Mo2Si (I4/mcm), interstitial Be; DFT (r2SCAN); binding energy of one added Be atom -2.29 eV; volume that one added Be atom takes up 8.4 Å³; change of the cell's net moment with one Be atom added 0.00 μB
Th3P4-type Zr3N4, beryllium interstitial defect; DFT (r2SCAN) (remark: may include the filling of a band); binding energy of one added Be atom -2.64 eV
Zr3Zn2O (P4132), beryllium interstitial defect; DFT (r2SCAN); binding energy of one added Be atom -1.54 eV; volume that one added Be atom takes up 11.5 Å³; change of the cell's net moment with one Be atom added -1.16 μB
YCo(CN)6 (P63/mmc), beryllium interstitial defect; DFT (r2SCAN) (remark: with the framework broken); binding energy of one added Be atom -0.88 eV